{"formula": "the reaction CH2C(C)O* → CH2* + CCO* on Ru(10-11)", "xc": "rev-vdW-DF2", "remark": "this method missed its lab check", "activation barrier from the adsorbed reactant [eV]": 0.67}
{"formula": "c-Si", "case": "H–Bi defect pair (H_i–Bi_Si), charge 0, C3v symmetry", "xc": "r2SCAN", "bond length H-Si (at the defect, 64-site cell, one k-point) [Å]": 1.537, "net spin moment [μB]": 0}